crystal & space group & system & theory & remark & result \\
\hline
Au2Ag3 & No. 71 & (010) surface, 8.2 Å film & WC & doubtful & near-Fermi-level density of states (DOS, window half-width ≈ 0.2 eV) 0.265 states/eV per atom \\
ScO2 & C2/m & P substituting for O (next to 4 Sc), 1 in 16 & r2SCAN+D3(BJ)-ATM & - & ΔE_sub 5.07 eV \\
Sr2Zn4InAl3 & P-4m2 & neutral Al-on-Zn antisite (site 1 of 3), 30-atom cell & r2SCAN meta-GGA & - & mean outward NN displacement Δr around the defect 0.060 Å; maximum change in position of a host atom 0.062 Å \\
Rh4SiP & No. 166 & C_{P} center, 1 in 4 & r2SCAN meta-GGA & - & near-Fermi-level density of states (DOS, window half-width ≈ 0.4 eV) 0.485 states/eV per atom \\
ordered Mg1.5Cd0.5SnO4 & No. 12 & Sb_{Sn} center, 1 in 4 & HSE06 hybrid DFT & doubtful: it includes the strain energy of another functional's geometry & ΔE_sub 2.25 eV \\
ordered Si0.25Ge0.75C & No. 8 & - & DFT (PBEsol) & - & hole effective mass (harmonic mean over directions) 0.513 m0; formation energy referenced to the P63mc phases of SiC and GeC 8.455 meV atom⁻¹ \\
LaNiCu2 & No. 160 & (11-20) surface, 4.1 Å film & DFT-LDA & - & near-Fermi-level density of states (DOS, window half-width ≈ 0.2 eV) 0.626 states/eV per atom \\
Ta3W5C3N5 & No. 6 & - & HISS & - & near-Fermi-level density of states (DOS, window half-width ≈ 0.4 eV) 0.324 states/eV per atom \\
Ba2Mg6In & C2/m & - & HSE06 hybrid DFT & doubtful: it includes the strain energy of another functional's geometry & formation energy per atom -0.13 eV per atom \\
Y2Zn3Ge & No. 69 & neutral V_{Y} center (next to 4 Ge and 8 Zn), 36-atom cell & DFT (PBEsol) & - & near-Fermi-level density of states (DOS, window half-width ≈ 0.4 eV) 0.500 states/eV per atom \\
CuAl2-type Ta2Ni & I4/mcm & Au substituting for Ni, 1 in 8 & r2SCAN meta-GGA & - & a-axis length 6.242 Å; unit cell dimension c 4.866 Å; mean dopant–neighbour distance over the 10 closest atoms 2.678 Å; change in cell volume per atom 2.220 % \\
Ta2MnFe & No. 123 & - & DFT (PBEsol) & - & magnetic moment per atom 0.18 μ_B/atom \\